AlGaSrTe4 in #125 / HSE06+SOC / undoped electrical conductivity over relaxation time along the a axis at 900 K 0.0011 ×10¹⁸ per Ω m s / intrinsic σ/τ along c at 900 K 0.0016 ×10¹⁸ per Ω m s